crystal	symmetry	theory	result
monoclinic CuZnAl	P2₁/m	r2SCAN meta-GGA	interband ε2 (3 eV) 18; interband ε2 (5 eV) 5.2
tetragonal Ca₂MgIn₂	P4/mbm	r2SCAN meta-GGA	interband ε2 (0.5 eV) 64; interband ε2 (0.75 eV) 42; interband ε2 (1 eV) 32; interband ε2 (1.25 eV) 20; interband ε2 (1.5 eV) 15; interband ε2 (2 eV) 6.4
VMnGa2	P4/mmm	r2SCAN meta-GGA	interband ε2 (0.5 eV) 58; interband ε2 (0.75 eV) 53; interband ε2 (1 eV) 30; interband ε2 (1.25 eV) 18; interband ε2 (1.5 eV) 16; interband ε2 (2 eV) 15
hexagonal YCu₃Ga₂	P6₃/mmc	r2SCAN meta-GGA	interband ε2 (0.5 eV) 58; interband ε2 (0.75 eV) 54; interband ε2 (1 eV) 34; interband ε2 (1.25 eV) 24; interband ε2 (1.5 eV) 17; interband ε2 (2 eV) 13
tetragonal ThRh₂B₂C	I4/mmm	r2SCAN meta-GGA	interband ε2 (0.5 eV) 5.4; interband ε2 (0.75 eV) 8.4; interband ε2 (1 eV) 13; interband ε2 (1.25 eV) 18; interband ε2 (1.5 eV) 21; interband ε2 (2 eV) 21
tetragonal ZrNbCu₂Ge₄	P4mm	r2SCAN meta-GGA	interband ε2 (3 eV) 18; interband ε2 (5 eV) 13
LaSc2Ag2Sn2	R-3m	r2SCAN meta-GGA	interband ε2 (3 eV) 14; interband ε2 (5 eV) 8.4
Ag4Zn5Al2	P2/m	r2SCAN meta-GGA	interband ε2 (0.5 eV) 61; interband ε2 (0.75 eV) 53; interband ε2 (1 eV) 40; interband ε2 (1.25 eV) 32; interband ε2 (1.5 eV) 37; interband ε2 (2 eV) 31
cubic La₃Rh₄Sn₄	I4̄3m	r2SCAN meta-GGA	interband ε2 (0.5 eV) 40; interband ε2 (0.75 eV) 32; interband ε2 (1 eV) 34; interband ε2 (1.25 eV) 27; interband ε2 (1.5 eV) 30; interband ε2 (2 eV) 21
hexagonal Zr₃Pd₃Al₂	P6₃/mcm	r2SCAN meta-GGA	interband ε2 (0.5 eV) 53; interband ε2 (0.75 eV) 42; interband ε2 (1 eV) 40; interband ε2 (1.25 eV) 27; interband ε2 (1.5 eV) 22; interband ε2 (2 eV) 27
orthorhombic ScGe	Immm	r2SCAN meta-GGA	interband ε2 (3 eV) 13; interband ε2 (5 eV) 11
monoclinic Ca₈Pd₂Bi	C2/m	r2SCAN meta-GGA	interband ε2 (3 eV) 5.8; interband ε2 (5 eV) 4.1